PBEsol run on O at the Σ13 (31-40)[0001] symmetric tilt grain boundary in hcp Ru, one solute atom per 0.83 nm² (remark: the same calculation in r2SCAN missed its lab check) finished: min E_seg vs. interstitial solute in bulk Ru (E_seg < 0: segregation favored) = -1.99 eV